DFT results

Formula  Symmetry  System  Method  Result
BaCu2O4  I41/a  -  r2SCAN meta-GGA  calculated volume deformation potential of the minimum direct band gap -1.07 eV; hydrostatic bulk modulus 110 GPa
Rh₃Pt₃Sn₂  Pmmm  -  r2SCAN meta-GGA  number of electrons in occupied 5p states per Sn atom 2.5; Sn 5p-band center vs. E_F (occupied states) -4.70 eV
La₈Ag₂Ga  C2/m  -  r2SCAN meta-GGA  formation enthalpy -0.22 eV atom⁻¹
Zr₄PdAg  P4/mmm  -  r2SCAN meta-GGA  atomic volume 20.7 Å³/atom
Ti₄Mo₂C₃P₃  C2/c  -  r2SCAN meta-GGA  ε_2 at 3 eV excluding the intraband (Drude) term 16; ε_2 at 5 eV excluding the intraband (Drude) term 11
YZn₈  I4/mmm  -  r2SCAN meta-GGA  number of electrons in occupied 4d states per Y atom 3.3; Y 4d-band center vs. E_F (occupied states) -2.14 eV; number of electrons in occupied 3d states per Zn atom 10; Zn 3d-band center vs. E_F (occupied states) -7.74 eV
Ba₂PtAu₃In₄  P4̄m2  -  r2SCAN meta-GGA  Bader volume averaged over Ba sites 27.2 Å^3; Bader volume averaged over Pt sites 27.7 Å^3; Bader volume averaged over Au sites 29.5 Å^3; Bader volume averaged over In sites 22.3 Å^3
Ba₂Zn₁₅In₂  R3̄m  -  r2SCAN meta-GGA  Bader volume averaged over Ba sites 24.9 Å^3; Bader volume averaged over Zn sites 17.1 Å^3; Bader volume averaged over In sites 21.0 Å^3
YMgCuAu  F4̄3m  -  r2SCAN meta-GGA  partial DOS of Y 4d states at E_F per eV and Y atom 1.14; partial DOS of Cu 3d states at E_F per eV and Cu atom 0.10; partial DOS of Au 5d states at E_F per eV and Au atom 0.074
CeEuPt₂Ge₄  Amm2  europium-151 Mössbauer spectra  r2SCAN meta-GGA  Eu Mössbauer shift δ (w.r.t. EuF₃) -9.8 mm/s; Mössbauer quadrupole coupling of europium 5.89 mm/s; Eu-site V_zz 4.68 ×10²¹ V/m²; europium electric field gradient (EFG) asymmetry parameter 0.37
Sr₂BeReN₄  P2₁/m  -  r2SCAN meta-GGA  formation enthalpy -0.95 eV atom⁻¹
TiZn₃  Pmmn  -  r2SCAN meta-GGA  electronic density of states at the Fermi level N(E_F) 0.56 per eV per atom